According to r2SCAN, an additional H2O unit in noncrystalline InGaZnO₄ (present as the molecule or as two hydroxyl species) (at a site beside a void where it rests at charge 0 as two hydroxyls, with O bonded to Ga at 1.83 Å, Zn at 1.92 Å, and O bonded to Ga at 1.91 Å, In at 2.11 Å) (remark: a learned potential made the glass; not checked against measurements, and a related check on crystals missed; one site in one model; includes a lasting rearrangement of the glass) has a ΔE(molecule → 2 OH) of -0.57 eV. According to r2SCAN, a water interstitial (H2O or 2 OH) in amorphous In-Ga-Zn oxide of atomic ratio In:Ga:Zn = 2:3:1 (at a site beside a void where it rests at charge 0 as two hydroxyls, with O bonded to Ga at 1.92 Å, In at 2.26 Å, and O bonded to Ga at 1.85 Å, In at 2.28 Å) (remark: a learned potential made the glass; not checked against measurements, and a related check on crystals missed; one site in one model) has a ΔE(molecule → 2 OH) of -1.05 eV. According to r2SCAN, one added water molecule (whole or as two hydroxyls) in amorphous In-Ga oxide (In:Ga = 1:1) (at a site beside a void where it rests at charge 0 as two hydroxyls, with O bonded to In at 2.15 Å, Ga at 2.19 Å, In at 2.34 Å, and O bonded to In at 2.21 Å, In at 2.29 Å) (remark: a learned potential made the glass; not checked against measurements, and a related check on crystals missed; one site in one model) has a ΔE(molecule → 2 OH) of -0.22 eV. At the HSE06 level, one added water molecule (whole or as two hydroxyls) in amorphous In-Ga-Zn oxide (In:Ga:Zn = 1:3:6) (at a site beside a void where it rests at charge 0 as two hydroxyls, with O bonded to Ga at 1.94 Å, Zn at 1.97 Å, Zn at 2.25 Å, and O bonded to Zn at 1.95 Å, Zn at 1.97 Å) (remark: a learned potential made the glass; not checked against measurements, and a related check on crystals missed; one site in one model) shows a ΔE(molecule → 2 OH) of 0.01 eV.